DFT results

According to r2SCAN on HSE06 geometries, substitutional Au on the Ga site (Au_Ga) in monoclinic InGaZnO4 in P2/m, No. 10 (Ga and Zn ordered in rows, charge +1, spin 1/2, about Cs symmetry, nucleus: In with 6 O at 2.13 to 2.23 Å, 4.85 Å from the atom with the most spin, mean of 2 alike) (remark: the sign means little, as η is near 1) has a quadrupole coupling eQVzz/h of ¹¹⁵In of 151 MHz.